Calculated properties

## tetragonal Zr2NiPtCu2In2 (space group P-4m2, no. 115)
DFT-r2SCAN results
shear modulus: 49.7 GPa
Young's modulus: 134 GPa
Poisson ratio: 0.35
density: 9.96 g/cm³
hydrostatic bulk modulus: 148 GPa
universal anisotropy index: 1.7

## triclinic C6H8Na2O11S2 (space group P-1, no. 2)
r2SCAN+rVV10 results
shear modulus: 13.0 GPa
Young's modulus: 33.7 GPa
Poisson ratio: 0.30
density: 2.18 g/cm³
hydrostatic bulk modulus: 25.5 GPa
universal anisotropy index: 4.4

## monoclinic Mg4Sc3S8 (space group C2/m, no. 12)
DFT-r2SCAN results
shear modulus: 55.2 GPa
Young's modulus: 135 GPa
Poisson ratio: 0.22
density: 2.89 g/cm³
hydrostatic bulk modulus: 81.7 GPa
universal anisotropy index: 0.10

## La3Sb2Se (space group Immm)
r2SCAN+rVV10 results
shear modulus: 35.3 GPa
Young's modulus: 89.1 GPa
Poisson ratio: 0.26
density: 6.28 g/cm³
hydrostatic bulk modulus: 62.3 GPa
universal anisotropy index: 1.7

## Ba2Pd6ZnB (space group R-3m)
DFT-r2SCAN results
shear modulus: 29.0 GPa
Young's modulus: 78.6 GPa
Poisson ratio: 0.35
density: 8.44 g/cm³
hydrostatic bulk modulus: 89.1 GPa
universal anisotropy index: 0.39

## hexagonal SrIr3Zn2 (space group P6/mmm, no. 191)
DFT-r2SCAN results
shear modulus: 39.1 GPa
Young's modulus: 109 GPa
Poisson ratio: 0.39
density: 12.6 g/cm³
hydrostatic bulk modulus: 160 GPa
universal anisotropy index: 3.5

## orthorhombic Cu2GeSe3 (space group Cmc2_1, no. 36)
DFT-r2SCAN results
shear modulus: 29.4 GPa
Young's modulus: 77.0 GPa
Poisson ratio: 0.31
density: 5.60 g/cm³
hydrostatic bulk modulus: 67.0 GPa
universal anisotropy index: 0.33
experiment: Cu2GeSe3 (tetragonal ZnS-type): density 5.626 g/cm³ (X-ray)

## rhombohedral La3RhO6 (space group R-3, no. 148)
DFT-r2SCAN results
shear modulus: 45.2 GPa
Young's modulus: 121 GPa
Poisson ratio: 0.34
density: 6.60 g/cm³
hydrostatic bulk modulus: 120 GPa
universal anisotropy index: 0.41

## tetragonal Hf4NbC5 (space group I4/m, no. 87)
DFT-r2SCAN results
shear modulus: 205 GPa
Young's modulus: 487 GPa
Poisson ratio: 0.19
density: 11.8 g/cm³
hydrostatic bulk modulus: 260 GPa
universal anisotropy index: 0.01

## gamma-TeO2 (space group P212121)
DFT-r2SCAN results
shear modulus: 29.1 GPa
Young's modulus: 64.5 GPa
Poisson ratio: 0.11
density: 5.57 g/cm³
hydrostatic bulk modulus: 27.5 GPa
universal anisotropy index: 1.0
experiment: TeO2 (P41212): Young's modulus 45 GPa; TeO2 (paratellurite, P41212): density 6 g/cm³ (293 K); TeO2 (tetragonal, P41212): shear modulus 20.42 GPa (293 K, Hill average from single-crystal constants, ultrasonic pulse), Poisson's ratio 0.31 (298 K, Hill average from single-crystal constants, ultrasonic pulse), bulk modulus 43.73 GPa (298 K, adiabatic, Hill average from single-crystal constants, ultrasonic pulse)

## monoclinic MnPdO4 (space group C2/m, no. 12)
r2SCAN+U+rVV10 results
shear modulus: 50.3 GPa
Young's modulus: 124 GPa
Poisson ratio: 0.23
density: 5.74 g/cm³
hydrostatic bulk modulus: 44.2 GPa
universal anisotropy index: 10

## monoclinic CaMg5Se6 (space group C2/m, no. 12)
DFT-r2SCAN results
shear modulus: 42.3 GPa
Young's modulus: 104 GPa
Poisson ratio: 0.23
density: 4.10 g/cm³
hydrostatic bulk modulus: 62.9 GPa
universal anisotropy index: 0.00

## MgFeGe (space group P4/nmm)
DFT-r2SCAN results
shear modulus: 46.3 GPa
Young's modulus: 118 GPa
Poisson ratio: 0.27
density: 5.28 g/cm³
hydrostatic bulk modulus: 87.0 GPa
universal anisotropy index: 0.72

## K6CoSe4 (space group P63mc)
r2SCAN+rVV10 results
shear modulus: 11.3 GPa
Young's modulus: 29.2 GPa
Poisson ratio: 0.29
density: 2.93 g/cm³
hydrostatic bulk modulus: 22.7 GPa
universal anisotropy index: 0.24

## orthorhombic Dy2Tl (space group Pmmn, no. 59)
DFT-r2SCAN results
shear modulus: 28.1 GPa
Young's modulus: 72.7 GPa
Poisson ratio: 0.30
density: 10.6 g/cm³
hydrostatic bulk modulus: 59.0 GPa
universal anisotropy index: 0.79

## orthorhombic KLaSi(CN2)4 (space group P2_12_12, no. 18)
DFT-r2SCAN results
shear modulus: 18.8 GPa
Young's modulus: 49.5 GPa
Poisson ratio: 0.32
density: 2.44 g/cm³
hydrostatic bulk modulus: 35.2 GPa
universal anisotropy index: 2.9